Simulation summary

r²SCAN+rVV10 gives a parallel bilayer of InSe in AbbA AbbA stacking (under a vertical pressure of 4 GPa, sites lettered from the bottom, anions in capitals) (remark: not checked against measurements) an energy (enthalpy) relative to AbbA BccB stacking of 336.73 meV per unit cell and an interlayer spacing between the facing atomic planes of 3.370 Å.